1. rhombohedral Ga2N (R-3m, rhombohedral): r2SCAN-L atomic volume 12.7 A^3/atom
2. tetragonal BiIn2P (P-4m2, tetragonal): r2SCAN meta-GGA atomic volume 31.6 A^3/atom